Task: estimate the r2SCAN with HSE06 band edges + a polaron self-interaction correction result for zirconium substituting for germanium (Zr(Ge)) in rutile germanium oxide (P4₂/mnm) (remark: less sure for a partly filled d or f shell; the host's gap may be too narrow).
Answer: E(1+/0) - E_VBM 0.13 eV and donor ionization energy (1+/0) 3.63 eV

Task: estimate the DD-r2SCAN result for a vacancy of O in cubic Y2O3 (Ia-3) (net spin 0 μB at charge 0 and 1 μB at charge -1).
Answer: acceptor ionization energy (0/1-) 6.10 eV and E_CBM - E(0/1-) 0.71 eV

Task: estimate the DD-RSH-CAM result for tungsten substituting for arsenic (W(As)) in arsenic(III) selenide (C2/m) (Wyckoff letter i, multiplicity 4, bonded to 6 Se, mean bond length 2.68 Å) (remark: spin-orbit coupling matters here, and is left out; less sure for a partly filled d or f shell; a charge may not be stable; this method missed its lab check).
Answer: E(3+/1+) - E_VBM 0.25 eV, E_CBM - E(3+/1+) 0.68 eV, E(1-/4-) - E_VBM 0.93 eV and E_CBM - E(1-/4-) 0.01 eV

Q: What does r2SCAN+rVV10 + SOC give for Cr substitutional at the Se site of freestanding single-layer 2H-WSe₂ (remark: such values missed their lab check)?
A: The E(1+/0) - E_VBM is -0.04 eV, the donor ionization energy (1+/0) is 1.45 eV, the vacuum-referenced (+1/0) charge transition level is -5.13 eV, the acceptor ionization energy (0/1-) is 0.93 eV, the E_CBM - E(0/1-) is 0.48 eV and the vacuum-referenced (0/-1) charge transition level is -4.16 eV.

Task: estimate the DFT-HSE06 result for tungsten substituting for copper (W(Cu)) in cuprite (dicopper oxide) (remark: spin-orbit coupling matters here, and is left out; less sure for a partly filled d or f shell; a charge may not be stable).
Answer: E(2+/1+) - E_VBM 0.11 eV and E_CBM - E(2+/1+) 1.92 eV

Q: What does DD-RSH-CAM give for tungsten substituting for germanium (W(Ge)) in ordered Ge₀.₂₅Si₀.₇₅ (P4̄m2) (atomically ordered alloy) (remark: spin-orbit coupling matters here, and is left out; less sure for a partly filled d or f shell; a charge may not be stable; this method missed its lab check)?
A: The acceptor ionization energy (0/1-) is 0.88 eV and the E_CBM - E(0/1-) is 0.02 eV.

Q: What does r2SCAN with HSE06 band edges give for interstitial Mo in monoclinic HfO2 (P21/c) (remark: a lower state may be missing; less sure for a partly filled d or f shell; an unsure finite-size correction; the host's gap may be too narrow)?
A: The E(5+/4+) - E_VBM is 1.37 eV, the E_CBM - E(5+/4+) is 4.31 eV, the E(4+/3+) - E_VBM is 1.95 eV, the E_CBM - E(4+/3+) is 3.73 eV, the E(3+/2+) - E_VBM is 2.70 eV and the E_CBM - E(3+/2+) is 2.98 eV.

Q: What does DD-RSH-CAM give for interstitial Pt in Si2ON2 (Cmc21) (remark: a lower state may be missing; spin-orbit coupling matters here, and is left out; less sure for a partly filled d or f shell; the host's gap may be too wide; this method missed its lab check)?
A: The E(2+/1+) - E_VBM is 2.01 eV, the E_CBM - E(2+/1+) is 6.10 eV, the E(1+/0) - E_VBM is 3.85 eV, the donor ionization energy (1+/0) is 4.26 eV, the E(0/2-) - E_VBM is 5.71 eV and the E_CBM - E(0/2-) is 2.39 eV.

Q: What does DFT-HSE06 give for Mg on Ta's site in ferroelectric LiTaO3 (R3c) (remark: the carriers may be the host's own; a charge may not be stable; the host's gap is unsure)?
A: The E(3+/1+) - E_VBM is 0.93 eV and the E_CBM - E(3+/1+) is 4.56 eV.

Task: estimate the HSE06 + a hydrogenic model with r2SCAN's band mass result for arsenic substituting for indium (As(In)) in wurtzite indium mononitride (remark: an unsure finite-size correction; this method missed its lab check).
Answer: E(2+/1+) - E_VBM 0.66 eV, E_CBM - E(2+/1+) 0.02 eV, E(1+/0) - E_VBM 0.68 eV and donor ionization energy (1+/0) 0.00 eV

Q: What does DFT-HSE06 give for Cr substitutional at the S site of freestanding single-layer 2H-MoS₂ (remark: such values missed their lab check)?
A: The E(1+/0) - E_VBM is 0.57 eV, the donor ionization energy (1+/0) is 1.65 eV, the vacuum-referenced (+1/0) charge transition level is -5.80 eV, the acceptor ionization energy (0/1-) is 1.54 eV, the E_CBM - E(0/1-) is 0.69 eV and the vacuum-referenced (0/-1) charge transition level is -4.84 eV.

Task: estimate the DFT-HSE06 result for copper substituting for lead (Cu(Pb)) in tetragonal lead titanium oxide (P4mm) (remark: less sure for a partly filled d or f shell; the host's gap is unsure; this method missed its lab check).
Answer: E(1+/0) - E_VBM 0.30 eV, donor ionization energy (1+/0) 2.84 eV, acceptor ionization energy (0/1-) 2.31 eV and E_CBM - E(0/1-) 0.83 eV

Task: estimate the DFT-HSE06 result for the molybdenum interstitial (Moᵢ) in hexagonal gallium mononitride (total magnetic moment 2 μB for q = +4 and 3 μB for q = +3, metastable configuration at q = +4).
Answer: E(4+/3+) - E_VBM 0.36 eV and E_CBM - E(4+/3+) 2.85 eV

Task: estimate the DFT-HSE06 result for Ru on Al's site in zinc-blende AlAs (F-43m) (remark: less sure for a partly filled d or f shell; a charge may not be stable).
Answer: E(1-/2-) - E_VBM 2.07 eV and E_CBM - E(1-/2-) 0.02 eV

Q: What does HSE06 + a hydrogenic model with r2SCAN's band mass give for the aluminum interstitial (Alᵢ) in ordered InAs₀.₂₅P₀.₇₅ (P4̄3m) (atomically ordered alloy) (remark: a lower state may be missing; this method missed its lab check)?
A: The E(1+/0) - E_VBM is 1.15 eV and the donor ionization energy (1+/0) is 0.00 eV.

Task: estimate the HSE06 + a hydrogenic model with r2SCAN's band mass result for B on O's site in anatase TiO2 (I41/amd) (remark: the host's gap is unsure).
Answer: E(4+/3+) - E_VBM 3.61 eV, E_CBM - E(4+/3+) 0.07 eV, E(3+/2+) - E_VBM 3.64 eV, E_CBM - E(3+/2+) 0.04 eV, E(2+/1+) - E_VBM 3.66 eV and E_CBM - E(2+/1+) 0.02 eV

Q: What does dielectric-dependent range-separated hybrid r2SCAN give for carbon interstitial embedded in the layer of an unsupported 2H-MoSe₂ monolayer (remark: the defect holds the carrier little better than the perfect sheet does; the same atoms are lower as another defect; such values missed their lab check)?
A: The acceptor ionization energy (0/1-) is 2.44 eV, the E_CBM - E(0/1-) is -0.01 eV and the vacuum-referenced (0/-1) charge transition level is -3.54 eV.

Task: estimate the r2SCAN+rVV10 + SOC result for Ge on S's site in free-standing monolayer 2H-WS2 (remark: such values missed their lab check).
Answer: E(1+/0) - E_VBM -0.28 eV, donor ionization energy (1+/0) 2.00 eV, vacuum-referenced (+1/0) charge transition level -6.01 eV, acceptor ionization energy (0/1-) 0.92 eV, E_CBM - E(0/1-) 0.79 eV and vacuum-referenced (0/-1) charge transition level -4.80 eV

Q: What does rev-vdW-DF2 give for monolayer puckered SnSe (free-standing) containing Sn_Se (remark: such values missed their lab check)?
A: The acceptor ionization energy (0/1-) is 0.75 eV, the E_CBM - E(0/1-) is 0.27 eV, the vacuum-referenced (0/-1) charge transition level is -3.79 eV, the E(1-/2-) - E_VBM is 0.81 eV, the E_CBM - E(1-/2-) is 0.20 eV and the vacuum-referenced (-1/-2) charge transition level is -3.72 eV.

Task: estimate the DD-r2SCAN result for Rh on Si's site in 4H-SiC (P63mc) (on the hexagonal site of Si, net spin 0 μB at charge +1 and 1 μB at charge 0).
Answer: E(1+/0) - E_VBM 1.70 eV and donor ionization energy (1+/0) 1.81 eV

Q: What does DFT-HSE06 give for cobalt substituting for silicon (Co(Si)) in zinc-blende Ge₀.₅Si₀.₅ (remark: less sure for a partly filled d or f shell; this method missed its lab check)?
A: The acceptor ionization energy (0/1-) is 0.36 eV, the E_CBM - E(0/1-) is 0.73 eV, the E(1-/2-) - E_VBM is 0.79 eV and the E_CBM - E(1-/2-) is 0.30 eV.

Q: What does HISS give for tungsten substituting for gallium (W(Ga)) in β-gallia (C2/m) (on Ga bonded to 6 O at 2.00 Å on average, magnetization 0 μB per cell at charge +3 and 1 μB per cell at charge +2) (remark: this method missed its lab check)?
A: The E(3+/2+) - E_VBM is 2.38 eV and the E_CBM - E(3+/2+) is 3.01 eV.

Task: estimate the r2SCAN with HSE06 band edges + a hydrogenic model with r2SCAN's band mass result for the potassium interstitial (Kᵢ) in diamond-cubic germanium (Fd3̄m) (remark: an unsure finite-size correction; a lower state may be missing; spin-orbit coupling matters here, and is left out; too shallow, from the light mass at Γ; this method missed its lab check).
Answer: E(1+/0) - E_VBM 0.76 eV and donor ionization energy (1+/0) 0.00 eV

Task: estimate the r2SCAN with HSE06 band edges result for iridium substituting for aluminum (Ir(Al)) in CuAu-I Ga₀.₅Al₀.₅As (atomically ordered alloy) (remark: spin-orbit coupling matters here, and is left out; less sure for a partly filled d or f shell; a charge may not be stable).
Answer: E(1-/2-) - E_VBM 1.84 eV and E_CBM - E(1-/2-) 0.00 eV